At the r2SCAN meta-GGA level, FeNi5P [P4/mmm] shows a DOS within ~0.4 eV of E$_{F}$ of 0.476 states/eV per atom, a spin polarization P close to the Fermi level of -28.46 % and a maximum local spin moment of 3.411 μB.
According to AM05, CoPdNi$_{4}$(11-20) surface [P3m1] (7.6 Å thick film) has an E$_{vac}$ − E$_{F}$ of 4.15 eV.
According to DFT-LDA, a neutral vacant Ir site (Va$_{Ir}$) in UIrGa$_{5}$ [P4/mmm] (28-atom simulation cell, with respect to the elemental phases) (remark: doubtful: the cells may be in different spin or electronic states, so their differences needn't come from the stated change) has an energy of formation of 2.85 eV.
At the r2SCAN meta-GGA level, Ga$_{3}$Al$_{2}$PSb$_{4}$ [R3m] shows a volume per atom of 27.4 Å³ per atom.
At the DFT (PBEsol) level, neutral antisite Fe on the Ga sublattice (Fe$_{Ga}$) in Fe$_{6}$Ga$_{2}$B [P31m] (27-atom simulation cell, with respect to the elemental phases) shows an energy of formation of 1.14 eV.
According to HSE06 hybrid DFT, Zr$_{2}$WGe$_{2}$(100) surface [P4/mbm] (10.2 Å thick film) has a DOS within ~0.2 eV of E$_{F}$ of 0.584 states/eV per atom.
At the HSE06 hybrid DFT level, a neutral C interstitial (C$_{i}$) in Ag$_{2}$In$_{6}$Sn [Cm] (27-atom host supercell) shows a DOS within ~0.4 eV of E$_{F}$ of 0.357 states/eV per atom.
According to HSE06 hybrid DFT, a neutral vacant H site (Va$_{H}$) in SrPtH$_{4}$ [Immm] (36-atom host supercell) has a computed widest band gap in the vicinity of the Fermi level of 1.299 eV, a computed energy separation between the highest filled and lowest empty states of 0.888 eV and a maximum local spin moment of 0.330 μB.
At the vdW-DF2 level, AuZn$_{2}$Ga [P4/mmm] (remark: doubtful: it relaxed to a cell whose proportions differ from the given one's by over 8%) shows a volume per atom of 20.7 Å³ per atom.
At the r2SCAN meta-GGA level, a neutral Si vacancy (site 8 of 9) in SnGe4Si9 [R3m] (42-atom cell) shows a DOS within ~0.4 eV of E$_{F}$ of 0.121 states/eV per atom.
According to r2SCAN+D3(BJ), Ca$_{2}$Ti$_{3}$O$_{8}$(110) surface [C2/m] (10.4 Å thick film) has an ionisation energy of 6.30 eV.
At the DFT-LDA level, Ca$_{3}$Ru$_{4}$Ge$_{4}$ [I-43m] shows a DOS within ~0.4 eV of E$_{F}$ of 0.544 states/eV per atom.
At the r2SCAN meta-GGA level, Ag$_{2}$H$_{2}$F$_{5}$ [Immm] shows a volume per atom of 13.3 Å³ per atom.
According to TPSSh, WAlO$_{4}$ [C2/m] has a computed widest band gap in the vicinity of the Fermi level of 1.954 eV and a computed energy separation between the highest filled and lowest empty states of 1.954 eV.
According to HSE12, Mg$_{2}$Zn$_{3}$Te$_{5}$(100) surface [I-4m2] (6.6 Å thick film) has an E$_{vac}$ − E$_{CBM}$ of 3.28 eV.
According to TM, a neutral vacant Si site (Va$_{Si}$) in TiNbSi$_{2}$As$_{2}$ [P4mm] (24-atom simulation cell, with respect to the elemental phases) (remark: doubtful: it includes the strain energy of another functional's geometry) has an energy of formation of 2.74 eV.
According to r2SCAN meta-GGA, the (0001) surface of Pd3In [P63/mmc] (11.3 Å film) has an E$_{surf}$ of 1.30 J/m2.
According to HSE06 hybrid DFT, a neutral Al vacancy in Sc2Ga8Al [P4/mmm] (44-atom cell, from the pure elements) (remark: doubtful: it includes the strain energy of another functional's geometry) has an energy of formation of -0.05 eV.
At the EAM (force field) level, Ta$_{3}$W$_{3}$Mo [R3m] shows a stiffness matrix element C44 of 101.3 GPa, a Poisson's ratio (Voigt–Reuss–Hill average) of 0.310, a longitudinal sound speed in the polycrystalline material of 4.818 km/s, a transverse wave speed c$_{T}$ in a polycrystalline solid of 2.526 km/s and a Debye temperature derived from elastic moduli of 329.7 K.
At the r2SCAN+D3(BJ) level, a substitutional N impurity at the O site (N$_{O}$) (6-fold site) in Sr$_{6}$NbO$_{8}$ [I4/mmm] (1/16 substitution) shows a substitution energy E$_{sub}$ of 3.23 eV.
According to HISS, CoPd$_{2}$(100) surface [C2/m] (9.7 Å thick film) (remark: doubtful: the cells may be in different spin or electronic states, so their differences needn't come from the stated change) has a magnetic moment per atom of 0.95 μB/atom.
According to DFT (PBEsol), the (11-20) surface of SnSi3C [R3m] (7.4 Å film) (remark: doubtful: the cell isn't fully relaxed) has a DOS within ~0.2 eV of E$_{F}$ of 0.262 states/eV per atom.
According to DFT (PBEsol), CrMn$_{2}$Ni(110) surface [P4/mmm] (8.2 Å thick film) (remark: doubtful) has a DOS within ~0.2 eV of E$_{F}$ of 0.731 states/eV per atom, a spin polarization P close to the Fermi level of -28.66 % and a maximum local spin moment of 3.108 μB.
According to r2SCAN meta-GGA, PtPd$_{5}$Cu$_{6}$ [Cmmm] has an a of 4.218 Å, a b of 12.66 Å, a lattice parameter c of 5.959 Å, a ρ of 11.57 g cm⁻³, an average nearest-neighbor distance of 2.579 Å and a minimum nearest-neighbour distance of 2.577 Å.
At the DFT (PBEsol) level, Li$_{2}$BaSrBi$_{2}$ [C2/m] shows a volume per atom of 30.2 Å³ per atom.
According to DFT (PBEsol), TaAsTe(001) surface [Immm] (19.3 Å thick film) has an E$_{surf}$ of 1.26 J/m2.
At the DFT-LDA level, the (100) surface of BaMg2AgSi [I4mm] (6.8 Å film) shows a computed band-gap energy of 0.00 eV.
According to HSE06+D3, BiAs$_{2}$SbSe$_{2}$Te$_{4}$ [Pm] has a computed band-gap energy of 0.57 eV.
According to r2SCAN meta-GGA, a substitutional Sb impurity at the Si site (Sb$_{Si}$) (site 2 of 3) in GeSi$_{7}$ [I-42m] (1/28 substitution) has a substitution energy E$_{sub}$ of 1.09 eV.
At the r2SCAN meta-GGA level, a neutral B vacancy (VB) in UFe3B2 [P6/mmm] (36-atom cell) shows a DOS within ~0.4 eV of E$_{F}$ of 0.829 states/eV per atom.
At the HSE06 hybrid DFT level, the (110) surface of Ta2WMo3N4 [P4mm] (8.5 Å film) shows a DOS within ~0.2 eV of E$_{F}$ of 0.265 states/eV per atom.
At the HSE06 hybrid DFT level, Ta substituting for In in Bi2Te3-type In2Te3 [R-3m] (1 in 14) shows a DOS within ~0.4 eV of E$_{F}$ of 0.159 states/eV per atom.